First-principles data

According to r2SCANh, InGa2N3 [Imm2] has a ΔEf of -0.4 eV atom⁻¹. According to r2SCAN, NaPt2Si2 [I4/mmm] has a ΔEf of -0.6 eV atom⁻¹. At the HSE06+D3 level, AgAlP2S6 [P-31c] shows a ΔEf of -0.5 eV atom⁻¹. At the r2SCAN level, CaPt3O6 [Immm] shows a ΔEf of -1.1 eV atom⁻¹. According to r2SCAN, Ta5IrSi2 [I4/mcm] has a ΔEf of -0.6 eV atom⁻¹. At the r2SCAN+rVV10 level, RbO2 (rubidium hyperoxide) [I4/mmm] shows a ΔEf of -1.0 eV atom⁻¹. In the lab, RbO2 (tetragonal CaC2 type, I4/mmm) shows a formation enthalpy of -285 kJ/mol (298 K). At the r2SCAN level, V4Be2C5 [P-3m1] (treated as non-magnetic) shows a ΔEf of -0.5 eV atom⁻¹. According to r2SCAN, K2Ti2O5 (potassium dititanate) [C2/m] has a ΔEf of -2.9 eV atom⁻¹. At the r2SCAN level, K6ZnGa4Ge17Si12 [F-43m] shows a ΔEf of -0.1 eV atom⁻¹. According to r2SCAN, C15 LaRh2 [Fd-3m] has a ΔEf of -0.7 eV atom⁻¹. At the r2SCAN+rVV10 level, CuMg2Se6 [P21/c] shows a ΔEf of -0.7 eV atom⁻¹. At the r2SCANh level, ordered ZnSn0.5Ge0.5N2 [Pmn21] shows a ΔEf of -0.2 eV atom⁻¹.